DFT results

Compound & System & Theory & Remark & Fermi level above the 4H-SiC VBM at which charge states 0 and -1 have equal formation energy [eV] \\
\hline
a Si dangling bond (backed by two C and one N) with Sb in place of the Si near the interface of nitrided SiO2 on 4H-SiC(11-20) & 0.7 Å into the 4H-SiC from interface 1 & HISS & one site in one model; one charge is only metastable; the same calculation in HSE06 missed its lab check & 4.33 \\